Computed values

When ZrTaNbMo₃C₆ (space group Pm, monoclinic) is calculated with rSCAN, the D(E) averaged from about 0.4 eV below to about 0.4 eV above EF is 0.400 states/eV per atom.
We ran PBEsol on a neutral Pd-on-Fe antisite (site 2 of 2) in Fe₆PtPd (space group P4/mmm, tetragonal) (simulation box of 32 atoms) and found that its D(E) averaged from about 0.4 eV below to about 0.4 eV above EF is 1.112 states/eV per atom, its spin polarisation of the electronic states near the Fermi level is -38.91 %, its net spin magnetisation per cell is 63.82 Bohr magnetons and its maximum local spin moment is 2.700 Bohr magnetons.